Computed values

## amorphous SiO₂ with 1.4 × 10¹⁴ free OH groups/cm², etch step (*O)SiF3 + HF(g) → *OH + SiF4(g) (HF breaking the last Si-O back bond, with a neighbouring group of the surface as the proton's relay; once the site has reacted with 2 HF), Si site with initial Si-F bond lengths of 1.56, 1.57 and 1.58 Å and Si-O of 1.59 Å, cleavage of the 1.59 Å bond, 1.45 nm² surface cell
RPBE//r2SCAN+rVV10 results
remark: r2SCAN+rVV10 missed its lab check on barriers; a higher saddle may lie on the way; one patch of a glass that a learned potential made; one site of one small amorphous model; the saddle covers only a later part of the step; the saddle covers only part of the step; the surface is metastable, as it has a lower form
reverse barrier (from the adsorbed products): 1.75 eV

## amorphous In-Ga oxide (In:Ga = 1:5), O atom (neighbours Ga at 1.86 Å (which has 5 O), Ga at 1.91 Å (4 O), Ga at 1.97 Å (6 O); 2.93 Å from the defect) at an O vacancy with one H 3.3 Å away (charge 0; as H on metal; the missing O was bonded to 3 Ga; the metals nearest to the vacant site are Ga at 1.4 Å, Ga at 1.8 Å, Ga at 2.2 Å, Ga at 3.2 Å and Ga at 3.6 Å)
LAK on r2SCAN geometries results
remark: a learned potential made the glass; this form is never the stable one in HSE06
net s spin on the atom (in its PAW sphere): 0.005 electrons
net p spin on the atom (in its PAW sphere): 0.066 electrons

## V diffusion in bulk hcp Ru
RPBE results
remark: the same calculation in r2SCAN missed its lab check
activation energy including any defect formation: 4.64 eV

## amorphous oxide of Ga and Zn in the atomic ratio 1:2, Zn atom (bonded to 4 O; 3.20 Å from the defect) at an O vacancy holding one H (charge +1; as H on metal; the missing O was bonded to 2 Ga and 1 Zn; nearest metals Ga at 2.1 Å, Zn at 2.3 Å, Ga at 2.4 Å, Ga at 3.0 Å and Zn at 3.2 Å)
r²SCAN results
remark: such values missed their lab check; a learned potential made the glass; includes a lasting rearrangement of the glass
quadrupole coupling C_Q of ⁶⁷Zn: -11.5 MHz
field-gradient asymmetry η: 0.74